Formula  Space group  Case  Functional  Remark  Result
Li<sub>4</sub>PH  I4<sub>1</sub>/a  (001) surface, d<sub>slab</sub> = 6.0 Å  WC  -  electron affinity χ 1.83 eV
MgSnGe<sub>2</sub>O<sub>4</sub>  Amm2  -  DFT-r2SCAN  doubtful: it includes the strain energy of another functional's geometry  E<sub>f</sub> -1.52 eV/atom